Simulation summary

At the r²SCAN level, monoclinic ordered Hf0.5Zr0.25Ti0.25Si (space group Pm) (-0.8% (010) biaxial strain) shows a volume of 16.4 Å³/atom. At the PET-OMat-S (machine-learned potential) level, LaAgCoGe2 (space group I-4m2) shows an energy of formation of -0.41 eV/atom. At the r²SCAN level, cubic ordered Si0.5Ge0.5O2 (space group F-43m) (remark: without LO-TO splitting) shows a top optical phonon of 1170 cm-1. At the GGA-PBE level, Ta3Nb4Ru7 (space group P4mm) shows an energy of formation of -0.26 eV/atom. In experiments on PbZrO3 (Pbam), the bulk modulus is 102 GPa. At the GGA-PBE level, cubic perovskite lead(II) zirconate shows a bulk modulus of 156 GPa. According to GGA-PBEsol, monoclinic TaVO5 (space group Pm) (pressurized to 6 GPa) has a lattice constant a of 3.710 Å, a lattice constant b of 3.565 Å, a lattice constant c of 6.123 Å, a density of 6.418 g/cm³, a mean distance to the nearest neighbour of 1.818 Å and a shortest distance from O to its first shell of neighbours of 1.678 Å. According to GGA-PBE, cubic Ba2BiSbO6 has a mean electron mass of 0.31 m_e. At the PET-MAD-S 1.6 (machine-learned potential) level, Al5PAs4 (space group R3m) shows an energy of formation of -0.64 eV/atom. At the GGA-PBE level, In3Cu5O4 (space group C2/m) shows a bulk modulus of 47 GPa. According to MACE-MPA-0 (machine-learned potential), rhombohedral Hf4MoN5 (space group R-3m) has a bulk modulus of 271 GPa. According to CHGNet 0.3.0 (machine-learned potential), berlinite aluminium orthophosphate (space group P3_221) (applied [0001]–[11-20] shear of +4.5%) has an energy relative to the unstrained cell of 2.705 meV/atom and a shear stress of 1.366 GPa. According to rev-vdW-DF2, tetragonal silver aluminum ditelluride (AgAlTe2) (space group I-42d) (-0.8% (001) biaxial strain) has a mean electron mass of 0.10 m_e.